Formula; Symmetry; Theory; Density of states within about 0.2 eV of the Fermi level [states/eV per atom]; Shear modulus (Hill average) [GPa]; Young's modulus (Hill average) [GPa]; Elastic constant C11 [GPa]; Elastic constant C12 [GPa]; Elastic constant C13 [GPa]
rhombohedral Pb3Si; R3m; DFT-PBE; 0.296; 11.64; 31.11; 47.43; 23.64; 22.55